DFT results

Crystal  System  Theory  Remark  Result
surface step cod* → cyclo[CCH2CH2CHCHCH2CH2CH]* + H* on Rh(100)  cod: 1,5-cyclooctadiene  r2SCAN+rVV10//rev-vdW-DF2  the same calculation in rev-vdW-DF2 missed its lab check  activation barrier from the adsorbed reactant 0.25 eV; energy of the transition state relative to the gas-phase reactant -2.56 eV
dissociation of adsorbed H2O into OH* and H* on Ru(10-15) bearing 2.2 trimethylenemethane per nm²  1.35 nm² cell, tmm: trimethylenemethane  RPBE//rev-vdW-DF2  the layer rearranges into a lower form than its reference; the layer has a lower arrangement that the search missed; counts from the reactant's rearranged layer; the search may have missed a lower arrangement of the layer  activation barrier from the adsorbed reactant 0.78 eV
the reaction Ir(hfac)* → Ir(CF3C(O)CC(CF3)O)* + H* on Ir(100)  hfac: hexafluoroacetylacetonate  RPBE//rev-vdW-DF2  -  activation barrier from the adsorbed reactant 0.74 eV
the reaction MoO2(acac)2* → MoO2(CH3C(O)CHC(CH2)O)(acac)* + H* on Mo(321) precovered with 9.0 NH per nm²  1.67 nm² cell, acac: acetylacetonate  optB88-vdW//rev-vdW-DF2  the same calculation in rev-vdW-DF2 missed its lab check on clean surfaces' barriers; the layer rearranges into a higher form than its reference, and a lower one may exist; the search may have missed a lower arrangement of the layer  activation barrier from the adsorbed reactant 0.50 eV; energy of the transition state relative to the gas-phase reactant -3.38 eV
*CH3N(CH3)CH2CHN(CH3)CH3 → *CH3N(CH3)CHCH2 + *N(CH3)2 on the Al-terminated (100) facet of NiAl  -  rev-vdW-DF2  this method missed its lab check  activation barrier from the adsorbed reactant 0.79 eV
surface dissociation step CCHCC* + * → CCCC* + H* on Al/Ru-terminated RuAl(110)  -  optB88-vdW//rev-vdW-DF2  the same calculation in rev-vdW-DF2 missed its lab check  activation barrier from the adsorbed reactant 1.15 eV